Computed values

Within vdW-DF3-opt1, Cu2Si in Fm-3m is found to have a V/N of 13.6 Å³ per atom.